{"formula": "Au3SnSb2", "sg": "I4/mmm", "case": "neutral Sb-on-Au antisite (next to 5 Sb and 1 Sn), 30-atom cell", "xc": "LDA", "mean density of states in a window of roughly ±0.4 eV centred on EF [states/eV per atom]": 0.433}
{"formula": "Heusler GaCo2Fe", "xc": "PBEsol", "mean density of states in a window of roughly ±0.4 eV centred on EF [states/eV per atom]": 0.487, "spin polarization near EF [%]": -7.98, "largest local magnetic moment (spin contribution) [μB]": 2.756}
{"formula": "1T-niobium(IV) sulfide", "sg": "P-3m1, no. 164", "case": "Ta dopant on a Nb site, substitution level 1/9", "xc": "HSE06+D3(BJ)", "mean density of states in a window of roughly ±0.4 eV centred on EF [states/eV per atom]": 0.387}
{"formula": "Co2FeHf3", "sg": "P-3m1, no. 164", "case": "neutral vacant Co site (site 3 of 3), 36-site supercell", "xc": "PBEsol", "mean density of states in a window of roughly ±0.4 eV centred on EF [states/eV per atom]": 0.740, "spin polarization near EF [%]": 16.92, "total spin moment ms of the cell [μB]": 8.792, "largest local magnetic moment (spin contribution) [μB]": 0.775}
{"formula": "Ru2VMg", "sg": "P4/mmm, no. 123", "case": "neutral vacant vanadium site, 32-site supercell", "xc": "r²SCAN+rVV10", "mean density of states in a window of roughly ±0.4 eV centred on EF [states/eV per atom]": 0.791}
{"formula": "TaTi2Ge", "sg": "P4/mmm, no. 123", "xc": "PBEsol", "mean density of states in a window of roughly ±0.4 eV centred on EF [states/eV per atom]": 0.817}
{"formula": "In6GaTe4Se3", "sg": "Cm", "case": "neutral Se-on-Te antisite (site 2 of 4), 42-atom cell", "xc": "LAK", "mean density of states in a window of roughly ±0.4 eV centred on EF [states/eV per atom]": 0.344}
{"formula": "HfRhPtZn", "sg": "I-4m2", "case": "Ni substituting for Pt, 1 in 8", "xc": "PBEsol", "mean density of states in a window of roughly ±0.4 eV centred on EF [states/eV per atom]": 0.310}